First-principles data

transition-state theory with Eckart tunneling on ωB97M-V//ωB97X-D3(BJ) gives the gas-phase oxidative addition of CH<sub>3</sub>CH<sub>2</sub>I to Rh(Me-amd)(CO), giving Rh(Me-amd)(C<sub>2</sub>H<sub>5</sub>)I(CO) (Me-amd: N,N'-dimethylacetamidinate) (remark: this method missed its lab check on rates; overstated, as the saddle lies below the reactants; may be far slower at low pressure; backside and radical paths weren't searched) a log10 of the fraction of collisions leading to reaction at 100 °C (high-pressure limit) of -2.1, a log10 of the fraction of collisions leading to reaction at 200 °C (high-pressure limit) of -3.1, a log10 of the fraction of collisions leading to reaction at 300 °C (high-pressure limit) of -3.7 and a log10 of the fraction of collisions leading to reaction at 400 °C (high-pressure limit) of -4.1.
HSE06 on r2SCAN+rVV10 geometries predicts that GaN:Zn,Zr (16.7 and 16.7 cat%, respectively), layered hexagonal structure with the layers fixed flat (epitaxial constraint: wurtzite-phase (0001), biaxial strain 0%, single quasirandom configuration, Ga<sub>32</sub>Zn<sub>8</sub>Zr<sub>8</sub>N<sub>48</sub>) (remark: not checked against measurements) has an energy relative to the wz film of 365.8 meV per formula unit.
PW6B95-D3(BJ)//ωB97X-D3(BJ) gives the pre-reactive complex for gas-phase ligand exchange between RhHCl<sub>2</sub> and AlH<sub>3</sub> to form RhH<sub>2</sub>Cl and AlH<sub>2</sub>Cl (triplet state) (remark: not checked against measurements) an enthalpy relative to the separated reactants at 298 K of -97.9 kJ mol⁻¹.
LAK on r2SCAN geometries predicts that an In atom (bonded to 6 O; 3.90 Å from the defect) at an O vacancy (charge 0; the missing O was bonded to 1 In and 2 Ga; nearest metals Ga at 1.5 Å, Ga at 1.6 Å, In at 2.3 Å, Zn at 2.9 Å and Zn at 2.9 Å) in amorphous indium gallium zinc oxide with an atomic ratio of In:Ga:Zn = 1:2:1 (remark: such values missed their lab check, which had only other elements; a learned potential made the glass) has an indium-115 quadrupolar coupling C_Q of 123 MHz.
PBE0-D3(BJ)/SMD//B3LYP-D4 with no outer waters gives the aqueous conversion of [Ge(C9H6NO)(OH)3] (trigonal bipyramidal, singlet, ligand bound by 1 phenolic O and 1 ring N) to [Ge(C9H6NO)(OH)3(H2O)] (octahedral, singlet, ligand bound by 1 phenolic O and 1 ring N) (balanced by liquid water; ligand, in any protonation state: 8-hydroxyquinolinate) (remark: not checked against measurements) a Gibbs energy change under standard-state conditions at 25 °C of 20.5 kJ mol⁻¹.
r2SCAN+rVV10 gives rock-salt CaO with 8 Sr for Ca in 16 formula units (one quasi-random cell, stress-free, space group P1, pseudocubic axes a ≤ b ≤ c) (remark: this method missed its lab check) a soft-mode frequency (E ∥ a) of 187 cm⁻¹, a soft phonon frequency for polarization along b of 178 cm⁻¹, a soft phonon frequency for polarization along c of 181 cm⁻¹, a soft-mode share of the a-axis lattice permittivity of 0.20, a soft-mode fraction of the ionic dielectric tensor component ε<sub>ion</sub>,bb of 0.14 and a soft-mode fraction of the ionic dielectric constant along c of 0.11.
binary-encounter-Bethe (BEB) theory on Hartree-Fock orbitals with an ωB97M-V threshold predicts that gaseous Al(MeCp)Me2 (name: dimethyl(methylcyclopentadienyl)aluminium) (remark: this method missed its lab check) has a maximum total electron-impact ionization cross section of 22.3 Å².
rev-vdW-DF2//r2SCAN+rVV10 gives the etch reaction SrF2(s) + TMEDA(g) → SrF2(TMEDA)(g) (TMEDA = tetramethylethylenediamine) of periodic bulk crystal of SrF<sub>2</sub> (Fm-3m) (remark: only r2SCAN+rVV10 has a lab check's verdict) an overall reaction energy per atom removed of 2.80 eV.
HISS predicts that an As vacancy in the interfacial region of pseudomorphic In<sub>0.5</sub>Ga<sub>0.5</sub>P on GaAs(001) (2.1 Å from interface 1 on the GaAs side, site with 4 Ga neighbors) (remark: one site in one model; the same calculation in HSE06 missed its lab check) has a (+3/+1) charge transition level above the VBM of GaAs of 0.15 eV and a (+1/-1) charge transition level above the VBM of GaAs of 1.01 eV.
DD-PBE0 on HSE06 geometries predicts that B on Si's site next to N on O's site in HfSiO4 (I41/amd) (charge -1, spin 1/2, about Cs symmetry, nucleus: Si with 4 O at 1.62 to 1.63 Å, 4.12 Å from the atom with the most spin) has a spin density integrated over the atom's Voronoi cell of 0.000 electrons.
r2SCAN with HSE06 band edges predicts that interstitial Cr in HfZrO4 (P-1) (an ordered alloy, in the growth that favours it most, with chemical potentials relative to the elements of 0 eV for Cr) (remark: a lower state may be missing; not checked against measurements) has a formation energy in the -4 charge state with the Fermi level at the valence band maximum of 25.03 eV and a formation energy (E<sub>F</sub> = E<sub>g</sub>/2) of 0.99 eV.
rev-vdW-DF2 predicts that the band of the antisymmetric C-H stretch of CH3 bonded to Si (6 modes per cell) at the reacting site after the step Ge-H* + SiMe3(NMe2) → Ge-SiMe3* + HNMe2 on H/Ge(111) at 1 ML coverage (one H atop each surface Ge) (1.2 nm² supercell) (remark: the product may have lower forms) has an average bond length for the stretching mode of 1.102 Å.
DFT (PBEsol) gives the band of the C-C stretch of CH bonded to two C and Hf (mixed with the rock of CH3 bonded to N; the lower in wavenumber of 2 such; one mode per cell) at the reacting site before the step O-Hf(C5H5)(NMe2)2* → O-HfH(C5H5)(NMe2)* + MeN=CH2 (earlier: HfCp(NMe2)3 binds at O-H and loses NMe2 as HNMe2) on (101) surface of α-cristobalite SiO<sub>2</sub> with 4.9 Q³ silanols/nm² (1.6 nm² supercell) an average bond length for the stretching mode of 1.419 Å.
ωB97X-D3(BJ) predicts that the transition state of the gas-phase ligand exchange Pt(CH3)3Cp + AlCl3 → Pt(CH3)2CpCl + Al(CH3)Cl2 (via the spin-singlet route) has a bond-breaking Pt···C distance of 2.86 Å, an order of the breaking platinum-carbon bond from Mayer analysis of 0.22, a bond-breaking Al···Cl distance of 2.18 Å, an order of the breaking aluminum-chlorine bond from Mayer analysis of 0.88, a r_Pt–Cl (forming bond) of 2.98 Å and a MBO(Pt···Cl) for the bond being formed of 0.21.
r2SCAN+rVV10 predicts that a parallel bilayer of GaSe with its upper layer shifted 5/12 of the cell's long diagonal from AbbA AbbA stacking (under a vertical pressure of 8 GPa, sites lettered from the bottom, anions in capitals, AbbA BccB is at 1/3) (remark: not checked against measurements) has an enthalpy (energy) relative to the AbbA BccB stacking of 41.82 meV per unit cell, an interlayer gap Δz between the interfacial atomic planes of 2.682 Å and an electrostatic potential of the top vacuum region relative to the bottom one of -40.8 mV.
HSE06 on r2SCAN geometries predicts that an O atom (bonded to 1 Ga and 2 Zn; 2.73 Å from the defect) at an O vacancy holding one H (charge -1; as H on metal; the missing O was bonded to 2 Ga and 1 Zn; nearest metals Ga at 1.8 Å, Ga at 1.9 Å, Ga at 3.1 Å, Ga at 3.1 Å and Zn at 3.3 Å) in a-GaZnO (Ga:Zn = 2:1) (remark: such values missed their lab check; a learned potential made the glass; metals trap two of the electrons; the sign means little, as η is near 1) has a ¹⁷O QCC (C_Q) of -4.79 MHz.
PBEsol on r2SCAN geometries predicts that Zr migration by the vacancy mechanism in MoC (P-6m2) (on Mo's site, paired with a vacancy of Mo) (remark: not checked against measurements) has a solute–vacancy binding enthalpy at 0 K (positive when the pair is bound) of 0.52 eV.
CCSD(T)//ωB97X-D3(BJ) gives the gas-phase dissociative ionization e⁻ + 1,2,4,5-C6H2F4 → C6H2F3⁺ (SMILES Fc1[c]cc(F)c(F)c1) + F + 2 e⁻ (parent molecule: 1,2,4,5-tetrafluorobenzene) an E<sub>th</sub> (thermochemical, 0 K) of 14.66 eV.
ωB97M-V//ωB97X-D3(BJ) predicts that the gas-phase dissociation In(OH)(Me-amd)2⁺ → In(OH)(Me-amd)⁺ + Me-amd (Me-amd: N,N'-dimethylacetamidinato) (remark: not checked against measurements) has a dissociation energy at 0 K of 2.40 eV.
hybrid DFT (HSE06) predicts that Mg on Al's site next to Sc on Al's site in wurtzite AlN (P63mc) (charge 0, spin 1/2, about Cs symmetry, nucleus: Al with 4 N at 1.87 to 1.91 Å, 1.91 Å from the atom with the most spin, mean of 2 alike) (remark: the isotropic part lacks core polarization) has a ²⁷Al isotropic hyperfine coupling constant of -25.6 MHz and an axial part b of the aluminum-27 hyperfine interaction (A∥ = A<sub>iso</sub> + 2b) of 1.16 MHz.
r2SCAN+rVV10 gives the etch step (*Si)GeH2Cl + H2O(g) → *SiH + GeH2Cl(OH)(g) (H2O breaking the last Ge-Si back bond) on H/Si(111) at a coverage of one H on every top-layer Si atom (1.15 nm² supercell) (remark: not checked against measurements) an energy of adsorption before reaction (negative = favourable) of -0.24 eV, an overall reaction energy (isolated reactants to isolated products) of 0.26 eV, an energy of the adsorbed products relative to the separated reactants of 0.07 eV and an energy required to desorb the volatile reaction product of 0.18 eV.
ωB97M-V/C-PCM//B3LYP-D4 predicts that the aqueous cleavage of the Si-N bond of Si(CH3)2(NH2)-NHSiH3 (a cluster model of SiCN) by two HF (3 further explicit waters, etchant at 1 mol/L, its parts already together, associative path) (remark: this method missed its lab check) has a ΔG of the reactant complex vs. separated reactants (25 °C) of -15.8 kJ mol⁻¹, a Gibbs energy of activation for TS1 measured from the separated reactants (Si-F formation and H transfer, 25 °C) of 22.1 kJ mol⁻¹, a free energy of intermediate 1 (adduct) at 25 °C with respect to the separated reactants of -25.2 kJ mol⁻¹, a Gibbs free energy change from the isolated reactants to the second transition state (involving 2 H transfers) at 25 °C of -1.2 kJ mol⁻¹, a free energy of intermediate 2 (an adduct) with respect to the isolated reactants at 25 °C of -27.1 kJ mol⁻¹ and a TS3 free energy vs. free reactants (Si-N bond rupture, 25 °C) of -4.9 kJ mol⁻¹.
ωB97M-V/C-PCM//B3LYP-D4 predicts that the breaking of the Si-N bond in a cluster model of SiBN, SiF<sub>3</sub>-NHBH<sub>2</sub>, on reaction with HF in the aqueous phase (3 additional explicit water molecules, 1 M etchant, associative mechanism) (remark: this method missed its lab check; in ωB97M-V/SMD it lies below a neighboring minimum, so is no barrier from that side) has a TS3 free energy vs. free reactants (Si-N bond rupture, 25 °C) of 17.2 kJ mol⁻¹.
DD-r2SCAN predicts that Ru incorporated on the In sublattice in bixbyite indium oxide (Ia-3) (6-fold O-coordinated In site, mean distance 2.18 Å, total magnetic moment 3 μB for q = +2 and 2 μB for q = +1) (remark: such values missed their lab check) has a vertical emission energy for recombination of a conduction band electron with the defect in charge state +2 of 0.97 eV and an E<sub>abs</sub> for electron photoemission to the conduction band from q = +1 (vertical) of 2.49 eV.
DFT (r2SCAN) predicts that an O atom (bonded to 4 Zn; 3.76 Å from the defect) at interstitial H (charge +1; as a hydroxyl; nearest metals Zn at 2.2 Å, Zn at 2.4 Å, Zn at 2.4 Å, Zn at 2.7 Å and In at 2.7 Å) in amorphous In-Zn oxide (In:Zn = 1:5) (remark: such values missed their lab check; a learned potential made the glass; includes a lasting rearrangement of the glass) has a ¹⁷O QCC (C_Q) of 1.81 MHz and an EFG asymmetry parameter η of 0.39.
r2SCAN+rVV10//rev-vdW-DF2 predicts that *CH<sub>3</sub>CH<sub>2</sub>OH → *CH<sub>3</sub>CH<sub>2</sub>O + *H on CO*-precovered Mo(110), 10.7 CO* nm⁻² (1.12 nm² surface supercell) (remark: not checked against measurements) has an energy of reaction with all species adsorbed separately of -1.19 eV.
DFT (r2SCAN) predicts that the Si–Si complex (Si<sub>La</sub>–Si<sub>La</sub>) in A-lanthanum oxide (charge 0, C1 but nearly Cs symmetry, local vibrational mode: the 3rd highest of 6) (remark: its lab check passed, but had no case like this) has a harmonic frequency shift Δω of the defect with a ³⁰Si–³⁰Si pair relative to ²⁸Si–²⁸Si of -12.7 cm⁻¹.
RPBE on r2SCAN geometries gives Zn incorporated on the Ni sublattice in cubic trinickel silicide (Ni<sub>3</sub>Si) (Pm-3m) (remark: not checked against measurements) a Zn impurity formation energy, referenced to bulk Zn and bulk Ni of 0.40 eV.
DFT (r2SCAN) predicts that a Zn atom (bonded to 3 O and 1 H; to 4 O without the defect; 1.72 Å from the defect) at an O vacancy holding one H (charge -1; as H on metal; the missing O was bonded to 2 Ga and 1 Zn; nearest metals Ga at 1.4 Å, Ga at 1.6 Å, Zn at 1.7 Å, Zn at 3.2 Å and Zn at 3.3 Å) in a-GaZnO (Ga:Zn = 1:5) (remark: such values missed their lab check; a learned potential made the glass; it may ionize in a larger cell; metals trap two of the electrons, and in HSE06 such forms are almost never as stable as charge +1) has a C_Q(⁶⁷Zn) of 21.6 MHz and an EFG asymmetry parameter η of 0.23.
G0W0@ωB97X-D3(BJ)//ωB97X-D3(BJ) predicts that gaseous VS2 (name: vanadium disulfide) (remark: not checked against measurements) has a negative of the energy of occupied level 13 relative to vacuum, counted from the highest, degenerate levels grouped of 11.0 eV, a negative of the energy of occupied level 14 relative to vacuum, counted from the highest, degenerate levels grouped of 19.9 eV and a negative of the energy of occupied level 15 relative to vacuum, counted from the highest, degenerate levels grouped of 20.3 eV.
ωB97X-D3(BJ) gives the reactant complex of the gas-phase protolysis TaH3Cp2 + CH3C(O)OH → TaH2(CH3C(O)O)Cp2 + H2 (spin multiplicity 1) a H–H distance (bond formed in the reaction) of 1.55 Å and a H–H Mayer bond order (bond formed in the reaction) of 0.10.
r2SCAN+rVV10 gives one Se atom on free-standing graphene with a four-atom hole (one C and its three neighbours) (remark: bonds of the sheet break open; a lower site may be missing; only between two bound sites, not for getting free) a ΔZPE (transition state minus adsorbed state) for passage through the sheet of 0.00 eV.